First-principles data

InGaZnO4 (amorphous), In atom (bonded to 5 O at 2.09 to 2.24 Å), defect-free, quenched sample 2 by LAK on r2SCAN geometries (remark: such values missed their lab check, which had only other elements; a learned potential made the glass) -> quadrupole coupling constant C_Q of ¹¹⁵In -185 MHz
In2O3 (amorphous), In atom (bonded to 5 O at 2.05 to 2.30 Å), defect-free, quenched sample 3 by r²SCAN (remark: such values missed their lab check, which had only other elements; a learned potential made the glass) -> quadrupole coupling constant C_Q of ¹¹⁵In -255 MHz, asymmetry parameter η of the electric field gradient tensor 0.39
indium zinc oxide (amorphous, 5 In per 1 Zn), In atom (bonded to 6 O; 2.97 Å from the defect) at an O vacancy holding one H (charge +1; as H on metal; the missing O was bonded to 3 In; nearest metals In at 2.1 Å, In at 2.3 Å, In at 2.5 Å, In at 3.1 Å and In at 3.2 Å) by r²SCAN (remark: such values missed their lab check, which had only other elements; a learned potential made the glass) -> quadrupole coupling constant C_Q of ¹¹⁵In 200 MHz, asymmetry parameter η of the electric field gradient tensor 0.68
amorphous InGaZnO_x (In/Ga/Zn molar ratio 3/1/2), In atom (bonded to 6 O at 2.10 to 2.43 Å), defect-free, quenched sample 3 by HSE06 on r2SCAN geometries (remark: such values missed their lab check, which had only other elements; a learned potential made the glass; the sign means little, as η is near 1) -> quadrupole coupling constant C_Q of ¹¹⁵In 216 MHz
indium gallium oxide (amorphous, 3 In per 1 Ga), In atom (bonded to 6 O; to 5 O without the defect; 3.34 Å from the defect) at interstitial H (charge -1; as H on metal; nearest metals Ga at 1.5 Å, In at 2.3 Å, In at 2.5 Å, In at 3.3 Å and Ga at 3.4 Å) by LAK on r2SCAN geometries (remark: such values missed their lab check, which had only other elements; a learned potential made the glass; usually not the lowest form at this charge; includes a lasting rearrangement of the glass) -> quadrupole coupling constant C_Q of ¹¹⁵In -226 MHz